{"compound": "ordered PbS₀.₆Te₀.₄", "space_group": "R-3m, rhombohedral", "method": "DFT-LDA", "remark": "doubtful", "average electron effective mass [m_e]": 0.12}
{"compound": "LiAgUF8", "space_group": "I-4m2", "method": "r2SCAN meta-GGA", "remark": "doubtful", "average electron effective mass [m_e]": 7.15}
{"compound": "ordered SrSnSe₁.₅S₀.₅", "space_group": "Cm, monoclinic", "method": "r²SCAN-L", "average electron effective mass [m_e]": 0.18}
{"compound": "PdPtSe₂O₆", "space_group": "P-1, triclinic", "method": "mBEEF", "average electron effective mass [m_e]": 1.53}
{"compound": "InAlSe2", "space_group": "C2/c", "method": "r2SCAN meta-GGA", "average electron effective mass [m_e]": 0.26}
{"compound": "Al2SnSe", "space_group": "I-42d", "method": "HSE03", "average electron effective mass [m_e]": 0.10}
{"compound": "ordered Cd₀.₂Zn₀.₈Se₀.₇S₀.₁Te₀.₂", "space_group": "C2, monoclinic", "method": "DFT (PBEsol)", "average electron effective mass [m_e]": 0.08}
{"compound": "Ta₂Cr₂O₁₁", "space_group": "R-3m, rhombohedral", "system": "two-dimensional (2D) nanosheet, 1 ML", "method": "r²SCAN+D3(BJ)", "remark": "doubtful", "average electron effective mass [m_e]": 0.81}
{"compound": "ordered CdGeAs₀.₅P₁.₅", "space_group": "C2, monoclinic", "method": "r2SCAN meta-GGA", "average electron effective mass [m_e]": 0.08}
{"compound": "HfSnPtS₂Se₄", "space_group": "Cm, monoclinic", "method": "rev-vdW-DF2", "remark": "doubtful", "average electron effective mass [m_e]": 0.56}
{"compound": "Al₂MnWO₈", "space_group": "Cmmm, orthorhombic", "method": "AM05", "remark": "doubtful: the gap is so narrow that the bands may be inverted", "average electron effective mass [m_e]": 0.98}
{"compound": "Y₄Cu₄O₄Se₃S", "space_group": "I4mm, tetragonal", "method": "r2SCAN meta-GGA", "average electron effective mass [m_e]": 0.30}
{"compound": "titanium orthosilicate", "space_group": "P-42₁m, tetragonal", "method": "DFT (PBEsol)", "average electron effective mass [m_e]": 1.99}
{"compound": "Cs₂KMoBrCl₅", "space_group": "I4mm, tetragonal", "method": "DFT (PBEsol)", "remark": "doubtful", "average electron effective mass [m_e]": 1.74}
{"compound": "ordered Sr₀.₂Ca₀.₈S", "space_group": "C2/m, monoclinic", "method": "r2SCAN meta-GGA", "remark": "doubtful", "average electron effective mass [m_e]": 0.42}
{"compound": "Be₄SO₃", "space_group": "Imma, orthorhombic", "method": "MVS", "average electron effective mass [m_e]": 0.55}